Computed values

HSE06+D3(BJ) run on La2CF2 (space group R-3m) finished: calculated smallest direct gap = 1.481 eV
HSE06+D3(BJ) run on C6H8Ga2O4 (space group P-1) finished: calculated smallest direct gap = 4.454 eV
HSE06 run on RbAgSiCl6 (space group P312), at 4 GPa finished: calculated smallest direct gap = 4.392 eV, median energy of the optical transitions = 11.24 eV
HSE06 run on PtSnSr2O6 (space group Fm-3m) finished: calculated smallest direct gap = 1.501 eV, median energy of the optical transitions = 8.611 eV
WC run on Al4InAsPSb3 (space group Cm) finished: calculated smallest direct gap = 0.871 eV
HSE06+D3(BJ) run on As2SSe2 (space group C2/m), at 0.5 GPa finished: calculated smallest direct gap = 1.253 eV, hole mass (harmonic mean over directions) = 0.423 m_e, median energy of the optical transitions = 3.453 eV
HSE06 run on GeBiSbS4, ultrathin sheet finished: calculated smallest direct gap = 0.870 eV
SCC-DFTB+LJ (tight binding) run on C8H4N2 (space group P21/c), at 2 GPa finished: calculated smallest direct gap = 3.918 eV
LDA run on molybdenum(VI) tetrachloride oxide (MoOCl4) (space group I4) finished: calculated smallest direct gap = 1.362 eV
HSE06 run on AlGa6BN4As4 (space group P1), -1.5% biaxial strain in the (001) plane finished: calculated smallest direct gap = 0.313 eV
EV93 run on ScSb3Se6 (space group R-3m), +1% biaxial strain in the (0001) plane, other dimensions held finished: calculated smallest direct gap = 0.236 eV
B3LYP run on Ge2Te5 (space group C2/m) finished: calculated smallest direct gap = 1.102 eV